Simulation summary

compound	space group	method	formation energy per atom [eV per atom]
Sb3Al4P4As3	R3m	PBE	-0.17
ordered PtSi0.25Ge0.75	I4mm, tetragonal	PBE	-0.43